{"compound": "ferroelectric LiTaO3", "space_group": "R3c", "system": "(11-20) surface, 7.7 Å film", "method": "DFT (PBE)", "specific surface energy [J/m^2]": 1.4}
{"compound": "Ga1 Li1 S2", "space_group": "Pmn21", "system": "(100) surface plane, 13.3 Å film", "method": "DFT-LDA", "remark": "doubtful: it includes the strain energy of another functional's geometry", "specific surface energy [J/m^2]": 0.5}
{"compound": "Ni2AuInBi", "space_group": "P3m1", "system": "(11-20) surface, 4.4 Å film", "method": "DFT (PBEsol)", "specific surface energy [J/m^2]": 1.0}
{"compound": "N3 Nb1 Ta2", "space_group": "P-62m", "system": "(10-10) surface plane, 9.0 Å film", "method": "PET-OMat-S (machine-learned potential)", "specific surface energy [J/m^2]": 2.8}
{"compound": "ordered Mg0.5Zn0.5O", "space_group": "R-3m", "system": "(11-20) surface plane, 7.6 Å film", "method": "DFT (PBE)", "specific surface energy [J/m^2]": 1.8}
{"compound": "C1 Ge1 Si2", "space_group": "P3m1", "system": "(11-20) surface plane, 5.2 Å film", "method": "PBE+D3(BJ)", "remark": "doubtful: it includes the strain energy of another functional's geometry", "specific surface energy [J/m^2]": 0.9}
{"compound": "Ir1 O4 Ti1", "space_group": "Cmmm", "system": "(010) surface plane, 6.4 Å film", "method": "DFT (PBE)", "remark": "doubtful: it includes the strain energy of another functional's geometry", "specific surface energy [J/m^2]": 0.8}
{"compound": "B1 W2", "space_group": "I4/mcm", "system": "(101) surface plane, 9.0 Å film", "method": "PW91", "remark": "doubtful: it includes the strain energy of another functional's geometry", "specific surface energy [J/m^2]": 3.2}
{"compound": "Ge1 Ir1 Pd1", "space_group": "P4/nmm", "system": "(100) surface plane, 7.8 Å film", "method": "PET-MAD-S 1.6 (machine-learned potential)", "specific surface energy [J/m^2]": 1.6}
{"compound": "Mn1 S1", "space_group": "Fm-3m", "system": "(001) surface plane, 7.4 Å film", "method": "SevenNet-0 (machine-learned potential)", "remark": "not the ground state", "specific surface energy [J/m^2]": 0.3}
{"compound": "Al5 Mg1", "space_group": "C2/m", "system": "(010) surface plane, 7.3 Å film", "method": "r2SCAN meta-GGA", "specific surface energy [J/m^2]": 1.0}
{"compound": "F3 H1 Mg1 Zn1", "space_group": "Cmcm", "system": "(110) surface plane, 13.5 Å film", "method": "DFT (PBE)", "remark": "doubtful: it includes the strain energy of another functional's geometry", "specific surface energy [J/m^2]": 0.7}
{"compound": "NiAs-type CrTe", "system": "(11-20) surface plane, 4.0 Å film", "method": "DFT-LDA", "remark": "doubtful: it includes the strain energy of another functional's geometry", "specific surface energy [J/m^2]": 0.6}
{"compound": "SbAs", "space_group": "R3m", "system": "(11-20) surface, 14.2 Å film", "method": "r²SCAN+D4", "remark": "doubtful: it includes the strain energy of another functional's geometry", "specific surface energy [J/m^2]": 0.7}
{"compound": "antifluorite Mg2Ge", "system": "(111) surface plane, 11.1 Å film", "method": "rSCAN", "specific surface energy [J/m^2]": 0.6}
{"compound": "L10 TiAl", "system": "(110) surface plane, 7.9 Å film", "method": "EAM (force field)", "specific surface energy [J/m^2]": 1.2}